r2SCAN gives Cd substituting for Zn in Sr2ZnNSb [P21/m] (1 in 8) a lattice constant a of 7.145 Å, a lattice constant b of 4.212 Å, a lattice constant c of 8.843 Å, a mean distance from the doped site to its nearest neighbour of 2.126 Å and a change in volume per atom of 0.964 %.
r2SCAN predicts that Ge substituting for Si (13-fold site) in Zr5Si4 [P63/mcm] (1 in 16) has a lattice constant a of 8.230 Å, a lattice constant c of 5.652 Å, a mean distance from the doped site to its 13 nearest neighbours of 3.076 Å and a change in volume per atom of 0.230 %.
r2SCAN gives the point defect Y_Ca in CaC2N2S2 [C2/c] (12.5% Y substitution) a lattice constant a of 9.751 Å, a lattice constant b of 6.397 Å, a lattice constant c of 7.717 Å, a mean distance from the doped site to its 4 nearest neighbours of 2.423 Å and a change in volume per atom of -0.718 %.
r2SCAN predicts that Ti6IrPd [Pm-3] has a lattice constant a of 5.018 Å.
r2SCAN gives Ba2CuZn [R3m] a lattice constant a of 4.529 Å, a lattice constant c of 25.53 Å, a density of 4.433 g/cm³, a mean distance to the nearest neighbour of 2.993 Å and a shortest distance between two atoms of 2.615 Å.
r2SCAN gives HfTi2Fe3Rh3Ga3 [Imm2] a lattice constant a of 4.236 Å, a lattice constant b of 12.71 Å, a lattice constant c of 5.997 Å, a density of 9.873 g/cm³, a mean distance to the nearest neighbour of 2.563 Å and a mean distance from Rh to its 14 nearest neighbours of 2.767 Å.
r2SCAN predicts that Zr2AlN [R-3m] has a lattice constant a of 3.237 Å and a lattice constant c of 21.71 Å.
r2SCAN gives the point defect Ge_Pb in pyrite-type PbO2 (12.5% Ge substitution) a lattice constant a of 5.286 Å, a mean distance from the doped site to its 6 nearest neighbours of 1.960 Å and a change in volume per atom of -4.461 %.
HSE06 gives the point defect S_Br in KHBr2 [I4/mcm] (1 out of 16) a lattice constant a of 7.400 Å, a lattice constant c of 8.519 Å, a mean distance from the doped site to its nearest neighbour of 1.372 Å and a change in volume per atom of 0.918 %.
r2SCAN gives ScFe5Ga7 [Cm] a lattice constant a of 9.935 Å, a lattice constant b of 8.568 Å and a lattice constant c of 5.024 Å.
PBEsol predicts that a (110) film of TiPd2Sn (about 9 Å thick) has a lattice constant a of 4.511 Å, a lattice constant b of 6.379 Å, a mean distance to the nearest neighbour of 2.676 Å and a height between the outermost atoms of 7.209 Å.
r2SCAN predicts that the point defect Hf_La in LaZnAl2Si [I4mm] (1 out of 9) has a lattice constant a of 4.212 Å, a lattice constant c of 10.74 Å, a mean distance from the doped site to its 16 nearest neighbours of 3.262 Å and a change in volume per atom of -1.783 %.
r2SCAN gives the point defect Rh_Al in Ti2AlN [P63/mmc] (25% Rh substitution) a lattice constant a of 2.970 Å, a lattice constant c of 13.47 Å, a mean distance from the doped site to its 12 nearest neighbours of 2.822 Å and a change in volume per atom of -1.532 %.
r2SCAN gives ordered CdS0.625Se0.125Te0.25 [Pmm2] a lattice constant a of 4.325 Å, a lattice constant b of 8.652 Å, a lattice constant c of 12.05 Å, a density of 5.135 g/cm³, a mean distance to the nearest neighbour of 2.602 Å and a mean distance from S to its 4 nearest neighbours of 2.571 Å.
r2SCAN+D3(BJ) predicts that Ti2TeSe6 [C2/m] has a lattice constant a of 16.41 Å, a lattice constant b of 3.675 Å, a lattice constant c of 7.546 Å, a density of 5.246 g/cm³, a mean distance to the nearest neighbour of 2.571 Å and a β of the conventional cell of 104.0 °.
r2SCAN predicts that the point defect Ti_In in In2GeSiO7 [Cm] (1 out of 6) has a lattice constant a of 6.706 Å, a lattice constant b of 8.643 Å, a lattice constant c of 4.800 Å, a mean distance from the doped site to its 6 nearest neighbours of 2.059 Å and a change in volume per atom of -1.205 %.
HSE06 gives Ni2PtF8 [C2/m] (remark: not the ground state) a lattice constant a of 9.303 Å, a lattice constant b of 6.778 Å, a lattice constant c of 4.185 Å, a density of 5.847 g/cm³, a mean distance to the nearest neighbour of 1.947 Å and a β of the conventional cell of 91.71 °.
r2SCAN gives MnCu3Al4 [P4/mmm] a lattice constant a of 2.863 Å, a lattice constant c of 12.76 Å, a density of 5.613 g/cm³, a mean distance to the nearest neighbour of 2.567 Å and a shortest distance between two atoms of 2.548 Å.
r2SCAN gives Ag4ZnIn2 [C2/m] a lattice constant a of 12.16 Å, a lattice constant b of 3.001 Å, a lattice constant c of 7.413 Å, a density of 8.948 g/cm³, a mean distance to the nearest neighbour of 2.772 Å and a β of the conventional cell of 94.41 °.
r2SCAN predicts that YPdNiIn [F-43m] has a lattice constant a of 6.620 Å, a density of 8.444 g/cm³, a mean distance to the nearest neighbour of 2.867 Å and a shortest distance between two atoms of 2.867 Å.
r2SCAN predicts that the point defect Bi_Se (site 2 of 2) in ordered Rb0.5K0.5LiSe [P4mm] (1 out of 8) has a lattice constant a of 4.595 Å, a lattice constant c of 7.608 Å, a mean distance from the doped site to its 4 nearest neighbours of 2.943 Å and a change in volume per atom of 4.651 %.
r2SCAN predicts that the point defect Ag_Pd (site 2 of 3) in SrPd12 [Immm] (1 out of 24) has a lattice constant a of 5.234 Å, a lattice constant b of 9.108 Å, a lattice constant c of 9.129 Å, a mean distance from the doped site to its 14 nearest neighbours of 2.972 Å and a change in volume per atom of 0.510 %.
r2SCAN predicts that ordered In0.625Ga0.375As [P3m1] has a lattice constant a of 8.386 Å and a lattice constant c of 6.907 Å.
rev-vdW-DF2 gives the point defect Nb_Hg in cinnabar-type HgSe [P3221] (1 out of 12) a lattice constant a of 4.192 Å, a lattice constant c of 10.03 Å, a mean distance from the doped site to its 2 nearest neighbours of 2.578 Å and a change in volume per atom of -3.270 %.